1. hydroxylated monoclinic ZrO2(-111), with 4.5 bridging OH per nm², Hf atom (in C16H41HfN4; bonded to 4 N, and to O of the surface) of reacted Hf(NEt2)4 (turned into C16H41HfN4 (with H from the slab, on O)), coverage 0.56 per nm²: r2SCAN on r2SCAN+rVV10 geometries (remark: other products may be lower) atoms-in-molecules (AIM) charge on Hf in the ground state 2.40 e, Bader charge on core-ionised Hf, counting the hole's positive charge 2.40 e, Bader electrons gained by the adsorbate upon core-hole creation (overestimates the charge transfer) 0.14
2. wurtzite CdS (P6₃mc) with an Cl-for-S substitution of 6.25%, 1.2×10²¹ per cm³, periodic doping, neutral charge state, lattice vectors held at pristine r2SCAN+rVV10 values, SOC off: r²SCAN (remark: the same calculation in HSE06 missed its lab check) optical bandgap increase with E$_F$ raised rigidly in the undoped host bands to give the same electron count 1.576 eV, m*$_{opt}$ (undoped host, rigid bands, same electron concentration) 0.508 m₀, unscreened plasma frequency ħω_p (rigid-band model of the undoped host, same electron density) 1.84 eV
3. a-InGaZnO (In:Ga:Zn = 5:1:6), Zn atom (neighbours O at 1.93, 1.93 and 1.95 Å; H at 1.68 Å; nearest metal In at 3.15 Å; 1.68 Å from the defect) at interstitial H (charge -1; as H on metal; nearest metals Zn at 1.7 Å, In at 1.9 Å, Zn at 2.2 Å, Zn at 3.3 Å and In at 3.5 Å): HSE06 on r2SCAN geometries (remark: such values missed their lab check; a learned potential made the glass; usually not the lowest form at this charge; the sign means little, as η is near 1) nuclear quadrupole coupling constant C_Q of ⁶⁷Zn -13.3 MHz, EFG asymmetry parameter η 0.95
4. a shorted capacitor of polar (Pca21) HfO2 (001) between W(110) electrodes, 8 cation planes thick, bcc W strained to fit the film, abrupt single-domain model, polarization counted from cubic fluorite, with 1 O added for each outermost cation at its top interface: PBEsol with a finer k-mesh on r2SCAN+rVV10 geometries (remark: not checked against measurements) energy per unit area for upward polarization relative to downward 0.04 J m⁻²
5. a-InGaZnO (In:Ga:Zn = 1:1:4), O atom (neighbours Ga at 1.82 Å (which has 4 O), Zn at 1.98 Å (4 O), Zn at 1.99 Å (4 O); 2.93 Å from the defect) at an O vacancy with one H 3.8 Å away (charge -1; as H on metal; the missing O was bonded to 1 In, 1 Ga and 2 Zn; the metals nearest to the vacant site are Zn at 1.6 Å, In at 1.6 Å, Zn at 2.1 Å, Zn at 2.4 Å and Ga at 2.9 Å): r2SCAN ΔSCF (remark: not checked against measurements; a learned potential made the glass; it may ionize in a larger cell; metals trap two of the electrons, and in HSE06 such forms are almost never as stable as charge +1; without the cell's charged background, about 0.2 eV higher per unit of positive charge) oxygen 1s core-level binding energy minus its mean value in the film without defects 0.19 eV
6. Rh(CH2CHCH2)3 adsorbed on Rh(211) precovered with 7.9 NH per nm², 1.78 nm² cell: rev-vdW-DF2 (remark: this method missed its lab check on clean surfaces; an adsorbed state may be short-lived) adsorption energy E$_{ads}$ (negative = bound) -1.71 eV
7. m-HfO$_2$ ($\bar{1}$11) slab in vacuum (P21/c, 6 cation layers), 2×1 lateral cell (87 Å²), no adsorbates, 2 substitutional Y at Hf sites and 1 V_O, dopants in the subsurface cation layer: PBEsol on r2SCAN+rVV10 geometries (remark: not checked against measurements; includes a move of the O vacancy to the surface) solution energy relative to bixbyite Y$_2$O$_3$ and monoclinic HfO$_2$ 0.515 eV per Y, change in the vacuum level difference across the slab relative to the undoped slab (surface closer to the dopants minus surface farther away) -0.32 eV
8. reaction Ti(N(CH3)2)2Cl2* → Ti(N(CH3)2)2Cl* + Cl* on Al-terminated Al3Ti(110) precovered with 17.1 H per nm², simulation cell of 1.4 nm² in the surface plane: harmonic transition-state theory on rev-vdW-DF2 (remark: this method missed its lab check on clean surfaces' barriers; the barrier may be far too high, as the path may not begin at the reactant's lowest pose; the layer rearranges into a higher form than its reference, and a lower one may exist; the search may have missed a lower arrangement of the layer; any barrier to entering the layer is left out; may be too fast, as any rise to the separated fragments isn't counted) common logarithm of the reaction probability per surface collision from the gas phase at 300 °C, layer blocking not included -0.2